Computed values

- reaction Mo((CH3)3CN)2(N(CH3)2)2* → Mo((CH3)3CN)2(CH3NCH2)(N(CH3)2)* + H* on Si-terminated hexagonal MoSi2(10-11): harmonic transition-state theory on RPBE//rev-vdW-DF2 (remark: further bonds break past the saddle; the reactant is unbound in this method, so this means little) log10 k$_{fwd}$ (s⁻¹) at 200 °C 1.1, log10 k$_{fwd}$ (s⁻¹) at 300 °C 3.2, log10 k$_{fwd}$ (s⁻¹) at 400 °C 4.7
- reaction Cu(hfac)* + O* → Cu(CF3C(O)CC(CF3)O)* + OH* on Cu(111), hfac: hexafluoroacetylacetonate: harmonic transition-state theory on RPBE//rev-vdW-DF2 log10 of the forward rate coefficient in s⁻¹ per surface site at 200 °C, for unit coverages of the reactants -11.7, log10 of the forward rate coefficient in s⁻¹ per surface site at 300 °C, for unit coverages of the reactants -7.5, log10 of the forward rate coefficient in s⁻¹ per surface site at 400 °C, for unit coverages of the reactants -4.4, 300 °C reverse rate constant per site at unit coverages, log10(k/s⁻¹) 1.1
- the reaction Al(CH3CH(CH2)CH3)F* → Al(CH3CH(CH2)CH3)* + F* on Al/Rh-terminated RhAl(110): harmonic transition-state theory on RPBE//rev-vdW-DF2 log10 k$_{fwd}$ (s⁻¹) at 200 °C 6.3, log10 k$_{fwd}$ (s⁻¹) at 300 °C 7.5, log10 k$_{fwd}$ (s⁻¹) at 400 °C 8.3, 300 °C reverse rate constant per site at unit coverages, log10(k/s⁻¹) 11.2
- the reaction Mo(N(CH3)2)4(NH3)* → Mo(HN(CH3)2)(N(CH3)2)3(NH2)* on Mo/N-terminated β-Mo2N(001): harmonic transition-state theory on rev-vdW-DF2 (remark: this method missed its lab check on barriers; only an estimate, as no saddle converged) log10 k$_{fwd}$ (s⁻¹) at 200 °C 10.9, log10 k$_{fwd}$ (s⁻¹) at 300 °C 11.1, log10 k$_{fwd}$ (s⁻¹) at 400 °C 11.2, common logarithm of the rate constant of the back reaction in s⁻¹ at 300 °C 2.4
- PO* → O* + P* on Rh(211): harmonic transition-state theory on RPBE//rev-vdW-DF2 log10 k$_{fwd}$ (s⁻¹) at 200 °C 1.4, log10 k$_{fwd}$ (s⁻¹) at 300 °C 3.3, log10 k$_{fwd}$ (s⁻¹) at 400 °C 4.7, 300 °C reverse rate constant per site at unit coverages, log10(k/s⁻¹) 2.4
- SiHF(ads) → SiH(ads) + F(ads) on the W(110) surface: harmonic transition-state theory on RPBE//rev-vdW-DF2 log10 k$_{fwd}$ (s⁻¹) at 200 °C 2.7, log10 k$_{fwd}$ (s⁻¹) at 300 °C 4.4, log10 k$_{fwd}$ (s⁻¹) at 400 °C 5.6, 300 °C reverse rate constant per site at unit coverages, log10(k/s⁻¹) 7.5
- the reaction CH3C(O)CHCHCHCH* + O* → CH2C(O)CHCHCHCH* + OH* on Ir(211): harmonic transition-state theory on rev-vdW-DF2 (remark: this method missed its lab check on barriers; the barrier may be too low, as DFT didn't follow the whole path) log10 of the forward rate coefficient in s⁻¹ per surface site at 200 °C, for unit coverages of the reactants 0.5, log10 of the forward rate coefficient in s⁻¹ per surface site at 300 °C, for unit coverages of the reactants 2.6, log10 of the forward rate coefficient in s⁻¹ per surface site at 400 °C, for unit coverages of the reactants 4.0, 300 °C reverse rate constant per site at unit coverages, log10(k/s⁻¹) -0.2
- surface reaction TiF_ad → Ti_ad + F_ad on the Al termination of γ-TiAl(110): harmonic transition-state theory on RPBE//rev-vdW-DF2 (remark: may include the slab's own magnetism) log10 k$_{fwd}$ (s⁻¹) at 200 °C 0.2, log10 k$_{fwd}$ (s⁻¹) at 300 °C 2.3, log10 k$_{fwd}$ (s⁻¹) at 400 °C 3.7
- the reaction MoO2Br2* + AlH2* → AlH2Br* + MoO2Br* on Mo(110): harmonic transition-state theory on RPBE//rev-vdW-DF2 (remark: only an estimate, as no saddle converged) log10 of the forward rate coefficient in s⁻¹ per surface site at 200 °C, for unit coverages of the reactants 3.8, log10 of the forward rate coefficient in s⁻¹ per surface site at 300 °C, for unit coverages of the reactants 5.3, log10 of the forward rate coefficient in s⁻¹ per surface site at 400 °C, for unit coverages of the reactants 6.3, 300 °C reverse rate constant per site at unit coverages, log10(k/s⁻¹) 3.9
- reaction Ti(N(CH3)2)(NH3)(Cp)* → Ti(HN(CH3)2)(NH2)(Cp)* on N/Ti-terminated TiN(100): harmonic transition-state theory on r²SCAN+rVV10//rev-vdW-DF2 (remark: the same calculation in rev-vdW-DF2 missed its lab check on barriers; further bonds break past the saddle) log10 k$_{fwd}$ (s⁻¹) at 200 °C 2.7, log10 k$_{fwd}$ (s⁻¹) at 300 °C 4.3, log10 k$_{fwd}$ (s⁻¹) at 400 °C 5.5, common logarithm of the rate constant of the back reaction in s⁻¹ at 300 °C 4.6
- the reaction Ta(NH)F2* + H* → Ta(NH)F* + HF* on N-terminated ε-TaN(10-11): harmonic transition-state theory on RPBE//rev-vdW-DF2 (remark: freeing the products takes more than this barrier; only an estimate, as no saddle converged; a reactant or product has no intact minimum) log10 of the forward rate coefficient in s⁻¹ per surface site at 200 °C, for unit coverages of the reactants -15.0, log10 of the forward rate coefficient in s⁻¹ per surface site at 300 °C, for unit coverages of the reactants -9.9, log10 of the forward rate coefficient in s⁻¹ per surface site at 400 °C, for unit coverages of the reactants -6.3
- reaction Ru(Me-amd)2* + H* → Ru(Me-amd)* + HMe-amd* on Ru(0001), HMe-amd: N,N'-dimethylacetamidine, Me-amd: N,N'-dimethylacetamidinate: harmonic transition-state theory on RPBE//rev-vdW-DF2 (remark: the path may rise further; a much lower path may exist; only an estimate, as no saddle converged) log10 of the forward rate coefficient in s⁻¹ per surface site at 200 °C, for unit coverages of the reactants 3.7, log10 of the forward rate coefficient in s⁻¹ per surface site at 300 °C, for unit coverages of the reactants 5.6, log10 of the forward rate coefficient in s⁻¹ per surface site at 400 °C, for unit coverages of the reactants 7.0, 300 °C reverse rate constant per site at unit coverages, log10(k/s⁻¹) 5.2